Relaxed structures from a DFT study of the gas-phase protolysis AlH(CH3)2 + H2O2 → AlH(CH3)(OOH) + CH4

They can include metastable forms and fragments. Learned potentials proposed many of the starting structures.

A free molecule (1 Al, 1 C, 5 H and 2 O atoms, singlet), relaxed in ωB97X-D3(BJ):
9
pbc="F F F"
Al 0.189 0.608 -0.005
C -0.427 -0.832 -1.147
H -0.265 -1.818 -0.683
H -1.5 -0.735 -1.383
H 0.112 -0.829 -2.111
H -0.191 2.136 -0.185
O 1.535 0.305 1.141
O 0.256 0.196 1.894
H 0.29 0.968 2.48

The products' complex (1 Al, 2 C, 9 H and 2 O atoms, singlet), relaxed in ωB97X-D3(BJ):
14
pbc="F F F"
Al 0.134 -0.933 0.048
C 1.737 -0.142 -0.706
H 2.245 0.522 0.013
H 1.514 0.448 -1.611
H 2.459 -0.923 -1.002
C -1.426 1.568 -0.281
H -1.916 2.518 -0.535
H -1.26 1.008 -1.215
H -2.074 0.992 0.394
H -0.927 -1.779 -0.773
O 0.479 -1.886 1.735
H -0.187 -2.553 1.964
O -0.309 -0.627 1.755
H -0.468 1.787 0.214
